Simulation summary

Q: What does EAM (force field) give for the (111) surface of Au (Im-3m) (9.4 Å film)?
A: The specific surface energy is 0.99 J/m^2.
Measurements on Au (fcc, Fm-3m) find a mean surface energy of 1.4 J/m².

Task: estimate the MACE-MPA-0 (machine-learned potential) result for a (001)-oriented surface of B1 manganous oxide (13.3 Å film) (remark: not the ground state).
Answer: specific surface energy 0.61 J/m^2

Task: estimate the revTPSS result for a (100)-oriented surface of GaAl₄Sb₅ (Imm2) (8.7 Å film) (remark: doubtful: it includes the strain energy of another functional's geometry).
Answer: specific surface energy 0.56 J/m^2

Q: What does SevenNet-0 (machine-learned potential) give for a (001)-oriented surface of aluminium (Al) (10.1 Å film)?
A: The specific surface energy is 0.72 J/m^2.
Measurements on Al (Fm-3m) find a mean surface energy of 1.14 J/m² (at 23-32% of melting temperature, possibly oxidized surface, void annealing).

Task: estimate the rev-vdW-DF2 result for a (110)-oriented surface of TaNbC₂ (P4/mmm) (8.9 Å film) (remark: doubtful: it includes the strain energy of another functional's geometry).
Answer: specific surface energy 1.92 J/m^2

Task: estimate the PBE+D3(BJ) result for a (001)-oriented surface of copper diphosphide (CuP₂) (P2₁/c) (7.0 Å film) (remark: doubtful: it includes the strain energy of another functional's geometry).
Answer: specific surface energy 1.70 J/m^2

Task: estimate the PET-OMAD-S+D3(BJ) (machine-learned potential) result for a (112̄0)-oriented surface of Zn₂SSe (P3m1) (5.8 Å film).
Answer: specific surface energy 0.68 J/m^2

Task: estimate the DFT-LDA result for the (11-20) surface of ZrSiC2 (R3m) (8.2 Å film) (remark: doubtful: it includes the strain energy of another functional's geometry).
Answer: specific surface energy 1.59 J/m^2

Task: estimate the SevenNet-l3i5 (machine-learned potential) result for the (010) surface of InGa3P2As2 (Cm) (10.0 Å film).
Answer: specific surface energy 0.58 J/m^2

Q: What does PBEsol+D3(BJ) give for a (110)-oriented surface of rocksalt caesium chloride (4.9 Å film) (remark: doubtful: it includes the strain energy of another functional's geometry)?
A: The specific surface energy is 0.32 J/m^2.

Task: estimate the RPBE result for a (112̄0)-oriented surface of Zn₂SeTe (P3m1) (8.3 Å film).
Answer: specific surface energy 0.16 J/m^2

Q: What does DFT (PBEsol) give for a (110)-oriented surface of chalcopyrite cadmium tin diarsenide (I4̄2d) (8.6 Å film)?
A: The specific surface energy is 0.54 J/m^2.

Q: What does DFT (PBE) give for a (010)-oriented surface of Si₂GeN₄ (P2₁/m) (4.4 Å film) (remark: doubtful: it includes the strain energy of another functional's geometry)?
A: The specific surface energy is 2.53 J/m^2.

Task: estimate the MACE-MPA-0 (machine-learned potential) result for the (001) surface of rock-salt PbTe (Fm-3m) (16.4 Å film).
Answer: specific surface energy 0.16 J/m^2

Task: estimate the PBEsol+D3(BJ) result for the (110) surface of BaCa (Pm-3m) (19.6 Å film) (remark: doubtful: it includes the strain energy of another functional's geometry).
Answer: specific surface energy 0.54 J/m^2

Task: estimate the PET-OMat-S (machine-learned potential) result for the (100) surface of Cs2SnBrCl5 (I4mm) (14.8 Å film).
Answer: specific surface energy 0.07 J/m^2

Q: What does DFT (PBE) give for a (101)-oriented surface of KInTe₂ (I4/mcm) (5.5 Å film) (remark: doubtful: it includes the strain energy of another functional's geometry)?
A: The specific surface energy is 0.13 J/m^2.

Q: What does SevenNet-0 (machine-learned potential) give for a (010)-oriented surface of MgZn₃O₄ (Cm) (8.2 Å film)?
A: The specific surface energy is 1.01 J/m^2.

Task: estimate the SevenNet-0 (machine-learned potential) result for a (100)-oriented surface of Ag₅Cl₃Br₂ (Immm) (3.9 Å film).
Answer: specific surface energy 0.06 J/m^2

Q: What does PET-OMat-S (machine-learned potential) give for a (100)-oriented surface of GaSn (I4̄m2) (16.6 Å film)?
A: The specific surface energy is 0.30 J/m^2.

Q: What does r2SCAN meta-GGA give for a (010)-oriented surface of TiMoGe₂ (P6̄m2) (7.6 Å film) (remark: doubtful: it includes the strain energy of another functional's geometry)?
A: The specific surface energy is 1.66 J/m^2.

Task: estimate the DFT-LDA result for a (100)-oriented surface of rutile germanium oxide (P4₂/mnm) (6.6 Å film) (remark: doubtful: it includes the strain energy of another functional's geometry).
Answer: specific surface energy 1.40 J/m^2

Q: What does SevenNet-l3i5 (machine-learned potential) give for a (110)-oriented surface of chalcopyrite copper indium ditelluride (6.7 Å film)?
A: The specific surface energy is 0.22 J/m^2.

Q: What does AM05 give for a (010)-oriented surface of orthorhombic platinum monosilicide (Pnma) (3.6 Å film) (remark: doubtful: it includes the strain energy of another functional's geometry)?
A: The specific surface energy is 1.32 J/m^2.